Within harmonic transition-state theory on r²SCAN+rVV10//rev-vdW-DF2, the reaction WOCl* → WO* + Cl* on W(110) (remark: the same calculation in rev-vdW-DF2 missed its lab check on barriers) is found to have a log10 of the forward rate coefficient in s⁻¹ at 200 °C of 4.4, a log10 of the forward rate coefficient in s⁻¹ at 300 °C of 5.9, a log10 of the forward rate coefficient in s⁻¹ at 400 °C of 6.9 and a log10 of the backward rate constant in site⁻¹ s⁻¹ at 300 °C and unit coverages of 10.9. Within r²SCAN on r²SCAN+rVV10 geometries, the adsorbed product of the step Hf-O-H* + InMe3 → Hf-O-InMe2* + CH4 (earlier: HfCl4 binds at O-H and loses Cl as HCl, then H2O replaces the grafted group's Cl with OH, releasing HCl (three times)) on α-cristobalite SiO2 (101) with silanol number α_OH = 4.9 nm⁻² (single silanols) (0.61 nm⁻² coverage) (remark: the product may have lower forms) is found to have a vacuum-level shift upon adsorption (vs. the adsorbate-free surface) of -0.68 eV. rutile TiO2 with 2 Ti replaced by Y and 1 by Mo in a supercell of 8 formula units (most stable arrangement identified, unstressed, Imm2 (No. 44), ideal rutile frame with a ≤ b, mechanically clamped monodomain at 0 K) was studied in PBEsol (remark: the same calculation in r2SCAN+rVV10 missed its lab check; the cell is polar, so this may be a frozen ferroelectric's response; undoped rutile TiO2 comes out much too soft), where its mean static relative permittivity equals 42.7, its static ε_r (E ∥ a) equals 46.1, its total (electronic + ionic) dielectric constant along b equals 46.1 and its static k value in the c direction equals 35.9. Within rev-vdW-DF2, SiClCH2CHCH2* dissociation to SiCH2CHCH2* + Cl* on Si-terminated RhSi(011), a MnP-type structure indexed with b < a < c (remark: this method missed its lab check) is found to have a forward barrier E_a,fwd, referenced to the adsorbed reactant of 0.29 eV. Within RPBE//rev-vdW-DF2, Ta(HCl)N_ad on N-term. ε-TaN(10-11) (remark: the same calculation in rev-vdW-DF2 missed its lab check; some starts fell apart, so it may be short-lived) is found to have a ΔE_f [Ta(s), HCl(g), NH3(g), H2(g) reference] of -0.17 eV. the aqueous cleavage of the Sn-O bond of Sn(OH)3-OSn(OH)2CH3 (a cluster model of a tin-oxo resist) by water (hydrolysis in pure water, 3 additional explicit water molecules) was studied in ωB97M-V/C-PCM//B3LYP-D4 (remark: this method missed its lab check; the change with temperature is unreliable; the metal has fewer neighbors than in many solids, so may react far more easily than its film; the metal may hold too few waters; ωB97M-V's barriers on metals are below measured ones; forms with a further bridge, which can be much lower, were left out), where its log10 of the Eyring rate constant per bond (s⁻¹) in pure water at 80 °C equals 6.8 and its log10 of the Eyring rate constant per bond (s⁻¹) in pure water at 160 °C equals 7.9. Tetrakis(dimethylamido)hafnium adsorbed on a full inhibitor layer of aniline (bound by aniline + OH* → C6H6N* + H2O; 4.2 per nm²), less one molecule per cell, on a-HfO2 (6.7 OH/nm²) (supercell area 1.19 nm², p_gas = 10 Pa) was studied in transition-state theory on rev-vdW-DF2//r²SCAN+rVV10 (remark: not checked against measurements; one patch of a glass that a learned potential made; with estimated vibrations), where its log10 of the equilibrium fractional coverage by the intact molecule at 250 °C, ignoring reactions equals -8.9. Within PBEsol, Hf2Rh (Fd-3m) (r2SCAN structure) is found to have a mean Fermi velocity v_F of 2.12 ×10⁵ m/s. an extra In atom in ordinary-density amorphous SiO2 built by bond switching (defect charge +3, E_F at mid-gap, mean over cells (lowest-energy site in each)) was studied in PBEsol on r²SCAN geometries (remark: not checked against measurements; the glass is a bond-switching model), where its E_sol vs. bulk In equals 7.12 eV and its incorporation energy relative to an isolated In atom equals 4.40 eV. gaseous TeEt2 (name: diethyltellurium) was studied in ωB97M-V//ωB97X-D3(BJ) (remark: not checked against measurements), where its IP_vert equals 7.64 eV and its adiabatic ionisation potential (AIP) equals 7.60 eV. An O atom (neighbours Ga at 1.86 Å (which has 4 O), Ga at 1.89 Å (3 O), Zn at 1.96 Å (4 O); 2.89 Å from the defect) at an O vacancy (charge +1; the missing O was bonded to 1 Ga and 2 Zn; nearest metals Ga at 1.8 Å, Zn at 2.1 Å, Zn at 2.1 Å, Zn at 3.2 Å and Zn at 3.5 Å) in amorphous InGaZnO4 quenched at 3 K/ps was studied in LAK on r²SCAN geometries (remark: not checked against measurements; a learned potential made the glass; this form is never the stable one in HSE06), where its A_iso(¹⁷O) equals -70.5 MHz, its ¹⁷O hyperfine tensor eigenvalue closest to zero equals -60.7 MHz, its principal ¹⁷O hyperfine coupling constant of intermediate magnitude equals -61.2 MHz and its principal ¹⁷O hyperfine coupling constant of largest magnitude equals -89.5 MHz. Within transition-state theory on r²SCAN+rVV10, the reaction [C2H3O2]* + Hf(NMe2)4 → NMe2* + [C2H3O2]Hf(NMe2)3* (Hf(NMe2)4 = tetrakis(dimethylamido)hafnium) at a full inhibitor layer of acetic acid (bound by AcOH + OH* → C2H3O2* + H2O; 5.7 per nm²), less one molecule per cell, on wurtzite CoO(0001) with 5.7 bridging OH per nm² (a model of cobalt's native oxide) (1.40 nm² cell, gas at 10 Pa) (remark: not checked against measurements; from a constrained structure, not a true saddle; other bonds change too; the product can fall back, so it assumes a further step that takes 1 s; the top may be a constrained point on the way into the layer; with estimated vibrations) is found to have a log10(r_net / s⁻¹) per site at 150 °C, competing reactions neglected of -20.5, a log10(r_net / s⁻¹) per site at 250 °C, competing reactions neglected of -18.2 and a log10(r_net / s⁻¹) per site at 350 °C, competing reactions neglected of -18.1. the aqueous conversion of [Ru(C3H6NO2)(H2O)4]²⁺ (octahedral, doublet, ligand bound by 1 amine N and 1 carboxyl O) to [Ru(C3H7NO2)(OH)(H2O)3]²⁺ (octahedral, doublet, ligand bound by 1 amine N and 1 carboxyl O, protonated at carboxyl O) (balanced by liquid water; ligand, in any protonation state: β-alaninate) was studied in LC-ωPBE-D3(BJ)/SMD//B3LYP-D4 with no outer waters (remark: not checked against measurements), where its standard free energy change ΔG° at 25 °C equals 10.0 kJ/mol. Zn_Ga at the (111) intrinsic stacking fault in gallium phosphide GaP (F-43m, No. 216) (charge q = -1, vs. the same site in the bulk on the polar fault's lower-energy side) was studied in r²SCAN (VASP) (remark: not checked against measurements; uncertain by about 0.005 eV from the potential step across the fault), where its segregation energy in a hexagonally stacked layer 0.4 Å from the fault centre towards the cation face equals 0.010 eV, its site energy E_site in hexagonal (ABA) stacking at a distance of 2.8 Å from the central plane of the fault in the anion-face direction equals 0.002 eV, its site energy at 3.6 Å from the fault center toward the cation face (cubic stacking) equals 0.011 eV, its relative energy of the site in a cubic-stacked layer 5.9 Å from the fault centre towards the anion-terminated face equals 0.004 eV and its site energy at 9.9 Å from the fault center toward the cation face (cubic stacking) equals -0.001 eV. gaseous NMe (name: methylnitrogen) was studied in binary-encounter-Bethe (BEB) theory on Hartree-Fock orbitals with an ωB97M-V threshold (remark: not checked against measurements), where its electron-impact TICS at 100 eV equals 4.49 Å², its electron-impact TICS at 200 eV equals 3.65 Å², its electron-impact TICS at 500 eV equals 2.18 Å² and its electron-impact TICS at 1000 eV equals 1.33 Å². A Si atom (bonded to 2 H and 2 Cl, and to O of the surface) of intact adsorbed SiH2Cl2 on a-Al2O3 (7.2 OH/nm²) (0.90 nm⁻² coverage) was studied in r²SCAN on r²SCAN+rVV10 geometries (remark: one small patch, and a learned potential made the glass; the surface is metastable, as it has a lower form; a bond of the surface opens), where its ground-state Bader charge of Si equals 2.81 e, its QTAIM charge of Si in the presence of the core hole, including the hole's charge equals 2.11 e and its adsorbate's uptake of Bader electrons in response to core ionisation (overstates the charge transfer) equals 0.23. Within CCSD(T)//PBE0-D3(BJ), the gas-phase reaction SeH(NEt2) → SeH(NHEt) + C2H4 (remark: not checked against measurements) is found to have a one-step enthalpy of the transition state relative to the reactants at 298 K of 273.7 kJ/mol. the aqueous cleavage of the Si-O bond of SiF3-OAs(OH)2 (a cluster model of arsenic-doped oxide) by H3PO4 (3 further explicit waters, etchant at 1 mol/L, an alternative to the lowest path found, associative path) was studied in ωB97M-V/SMD//B3LYP-D4 (remark: this method missed its lab check), where its Gibbs free energy of activation ΔG‡ at 25 °C for the greatest climb from the reactants or any previously reached minimum equals 65.0 kJ/mol. Within r²SCAN + Boltzmann transport, D513 Cu2Al3(11-20) with one adsorbed Cl atom per cell (142 Å² surface cell) (remark: this method missed its lab check on pure metals; a wider cell would probably scatter more) is found to have a degree of diffuse electron scattering, 1 - p (0 when purely specular) of 0.425, a resistivity increase due to surface scattering times film thickness, per surface, for thick films, averaged over the direction of current flow of 12.09 μΩ cm nm, a resistivity size-effect coefficient per surface, Δρ × t, thick-film limit, transport along [0001] of 15.79 μΩ cm nm, a resistivity size-effect coefficient per surface, Δρ × t, thick-film limit, transport along [1-100] of 8.34 μΩ cm nm, a σ_d (diffuse scattering, per defect) of 16.9 Å² and a Δ(ρt)/n_d with n_d in nm⁻² (clean surface as reference) of 4.81 μΩ cm nm. CN adsorbed on O-precovered Mo(110) with 10.7 O atoms per nm² (1.12 nm² surface supercell) was studied in RPBE//rev-vdW-DF2 (remark: the same calculation in rev-vdW-DF2 missed its lab check on clean surfaces; the layer has a lower arrangement that the search missed), where its ΔE_form with CH4, NH3 and H2 gases as the energy reference equals 1.97 eV and its change in adsorption energy relative to the clean surface (positive = weaker binding) equals 0.85 eV. A Fe interstitial defect in alpha-Ga2O3 (R-3c, No. 167) (defect charge +2, spin moment 4 μ_B, concentration 1·10²⁰ cm⁻³, neglecting scattering by free electrons and holes) was studied in PBEsol (partly with r²SCAN force constants) + T-matrix and Boltzmann transport (remark: the same calculation in r2SCAN missed its lab check on dopants that give free carriers; the defect's scattering is probably a little low; leaves out scattering by the defect's spin or reorientation), where its mean phonon scattering rate at 1.5 THz due solely to defect-induced IFC changes equals 8.9 ns⁻¹, its mean phonon scattering rate at 2 THz due solely to defect-induced IFC changes equals 34 ns⁻¹, its mean phonon scattering rate at 3 THz due solely to defect-induced IFC changes equals 210 ns⁻¹, its mean phonon scattering rate at 4 THz due solely to defect-induced IFC changes equals 130 ns⁻¹, its mean phonon scattering rate at 6 THz due solely to defect-induced IFC changes equals 150 ns⁻¹ and its mean phonon scattering rate at 8 THz due solely to defect-induced IFC changes equals 210 ns⁻¹. Within LAK ΔSCF on r²SCAN geometries, an Al atom (bonded to 4 O at 1.75 to 1.78 Å; 3.0 Å into the amorphous Al2O3 from the electrode's outer plane) in a stack of amorphous Al2O3 between W(110) electrodes with 6.2 more O per nm² (remark: atoms' shifts narrowly missed their lab check; one small model of the interface; the stack has a lower, rebuilt form; the oxide's binding energies are probably too high) is found to have an Al 2p XPS peak position in binding energy (E_F = 0, calibrated to one measured peak) of 75.49 eV. Within HSE06, oxygen vacancy in TiN(001)/monoclinic ZrO2(010)/TiN(001) capacitor stack with 5.5 nm⁻² of additional oxygen (interface 1, m-ZrO2 side, 4.4 Å from the electrode's surface plane, site bonded to 4 Zr, 9.2×10¹³ /cm²) (remark: one site in one model; only metastable here; only its sign was checked against measurements) is found to have an electron Schottky barrier shift (positive if the effective work function rises) of -0.01 eV. the aqueous equilibrium [ZrCl3(H2O)4]⁺ + Cl⁻ ⇌ [ZrCl4(H2O)2] + 2 H2O was studied in r²SCAN-D4/SMD//B3LYP-D4 with no outer waters (remark: the same calculation in ωB97M-V/SMD missed its lab check; the method's mean absolute error on like measurements is 8.8 log units), where its log10 K_assoc at T = 25 °C equals 9.6. An In dopant on a Cu site in Cu-Al compound CuAl2 (I4/mcm, No. 140) (chemical potentials bounded by the elemental phases or spontaneous vacancy formation, competing compounds not considered) was studied in optB86b-vdW on r²SCAN geometries (remark: not checked against measurements), where its defect formation energy of dissolved In, Cu-rich chemical potentials, bulk In reference equals 1.83 eV and its defect formation energy of dissolved In, Al-rich chemical potentials, bulk In reference equals 1.35 eV. Within optB86b-vdW on r²SCAN geometries, Si diffusing by the vacancy mechanism in hafnium nitride HfN (Fm-3m, No. 225) (Hf-substitutional, in a pair with V_Hf, rich limits at Δμ_i = 0 or zero vacancy formation energy, whichever is reached first, without other compounds) (remark: the same calculation in r2SCAN missed its lab check; diffusion in real samples may be far faster) is found to have an E_a for diffusion, equilibrium c_v, Hf-rich of 5.58 eV and an E_a for diffusion, equilibrium c_v, N-rich of 3.92 eV. Within PBEsol ΔSCF on r²SCAN+rVV10 geometries, a C atom (in C3H9Si; bonded to 3 H and Si; one of 3 alike) of the adsorbed product of the step SiMe3(NMe2) → SiMe3* + NMe2* on Ru(0001), with a quarter layer of O in hcp hollows (2×2) (coverage 0.99 per nm²) (remark: not checked against measurements; the product may have lower forms; the hole is probably overscreened in this small cell) is found to have a C 1s binding energy plus the adsorbate-free surface's work function, minus the 1s binding energy of C bonded to 3 H and one Si in gas-phase Me3SiNMe2 of -0.33 eV. the gas-phase reaction WO2 → WO + O was studied in ωB97M-V//PBE0-D3(BJ) (remark: not checked against measurements; unsure, as CCSD(T) disagrees; spin-contaminated; spin-orbit coupling is treated only roughly; a ground state's spin is unsure), where its DH_298 (bond dissociation enthalpy) equals 632.4 kJ/mol, its reaction Gibbs free energy at 298 K and 1 bar equals 596 kJ/mol, its reaction Gibbs free energy at 500 K and 1 bar equals 571 kJ/mol and its reaction Gibbs free energy at 700 K and 1 bar equals 545 kJ/mol. Within PBEsol, LaPt2B2C (I4/mmm) (r2SCAN structure) is found to have an areal ballistic conductance for transport normal to the (001) plane of 0.637 ×10¹⁵ S/m², an areal ballistic conductance for transport normal to the (100) plane of 0.536 ×10¹⁵ S/m², an areal ballistic conductance for transport normal to the (110) plane of 0.557 ×10¹⁵ S/m², an areal ballistic conductance for transport normal to the (101) plane of 0.557 ×10¹⁵ S/m² and an areal ballistic conductance for transport normal to the (111) plane of 0.572 ×10¹⁵ S/m². LiAg2Al (Fm-3m) was studied in PBEsol (remark: not checked against measurements), where its (ħω_p)² equals 70.9 eV². One impact of a neutral 50 eV Ar atom on Si3N4 (amorphous, with F and NH, rearranged) (incident along the normal, on a line that passes 1.77 Å from H 0.7 Å above the top and 1.30 Å from N at the top, slab at 0 K, at the moment of the greatest force on the projectile) was studied in r²SCAN molecular dynamics (remark: one trajectory, not a mean; a learned potential made the glass), where its force experienced by the projectile equals 47.8 eV/Å, its instantaneous distance of the projectile from the nearest silicon atom equals 1.52 angstrom and its projectile depth d below the host's uppermost atom (d < 0 above it) equals 0.19 angstrom. Within r2SCAN, P-3m1 Pt2Al3(01-12) with one adsorbed C atom per cell (in-plane cell area 151 Å²) is found to have a mean interatomic distance of bonded Al–C pairs linking added atoms and substrate of 1.92 angstrom and a mean interatomic distance of bonded Pt–C pairs linking added atoms and substrate of 2.11 angstrom.